Task: estimate the DD-r²SCAN result for the hydrogen interstitial adjacent to the hydrogen interstitial in α-quartz silica in P3221 (net spin 1 μB at charge -1 and 0 μB at charge -2) (remark: one charge is never the lowest (negative U); the pair isn't bound at some charges; such values missed their lab check).
Answer: relaxation energy (charge -1, from the geometry of charge -2) 2.79 eV and relaxation energy (charge -2, from the geometry of charge -1) 2.67 eV

Task: estimate the PBE0-D3(BJ)/SMD//B3LYP-D4 result for the aqueous cleavage of the Si-H bond of Si(SiH3)(SnH3)(OH)-H (a cluster model of SiGeSn) by HF2⁻ (3 further explicit waters, etchant at 1 mol/L, direct path with no adduct) (remark: this method missed its lab check).
Answer: Gibbs energy of the reactant complex relative to the separated reactants (25 °C) 17.5 kJ/mol, Gibbs energy of the transition state relative to the separated reactants (Si-F forms, Si-H breaks and 3 H transfers, 25 °C) 115.8 kJ/mol and Gibbs energy of the product complex relative to the separated reactants (25 °C) -51.5 kJ/mol

Task: estimate the r²SCAN+rVV10 result for initially bare Al(110), after adsorbing 1.1 S per nm² (0.90 nm² cell) (remark: from a provisional projection).
Answer: mean ICOHP of the intact back bonds to Al before the modification (surface Al bonded to 1 S of the added atoms) -2.21 eV and mean ICOHP of the intact back bonds to Al after the modification (surface Al bonded to 1 S of the added atoms) -1.87 eV

Q: What does rev-vdW-DF2 on r²SCAN+rVV10 geometries give for one Sn atom on a perfect InSe monolayer without a substrate (remark: the same calculation in r2SCAN+rVV10 missed its lab check)?
A: The binding energy (at its deepest site, against the free atom, positive if bound) is 1.51 eV and the energy relative to the free atom (at the transition state for passing through) is 0.10 eV.